| Formula | Space group | System | Functional | Remark | Result |
|---|---|---|---|---|---|
| tetragonal La₃Ag₂Zn | P4/mmm | - | PET-OMAD-S (machine-learned potential) | doubtful: it relaxed to a cell whose proportions differ from the given one's by over 8% | formation enthalpy -0.35 eV per atom |
| monoclinic Ge₂Si (001) surface | P2₁ | H-capped slab of thickness 11.7 Å | HLE17 | - | computed minimum direct band gap 1.481 eV |
| Sr4CaS5 | I4/mmm | - | mBEEF | doubtful: it includes the strain energy of another functional's geometry | formation enthalpy -2.41 eV per atom |
| monoclinic AsS | C2/m | S-site Sb (SbS), 1 of 24 replaced | PET-OMat-S (machine-learned potential) | doubtful: it includes the strain energy of another functional's geometry | substitutional energy 0.73 eV |